DFT results

* Ag<sub>2</sub>MgOSe<sub>3</sub>Si [Cm, #8]: DFT-HSE06 mean distance from the O site to its first shell of neighbours 1.628 Å
* Al<sub>2</sub>GeIn<sub>2</sub>MgO<sub>8</sub> [Cm, #8]: DFT-r2SCAN mean distance from the O site to its first shell of neighbours 2.090 Å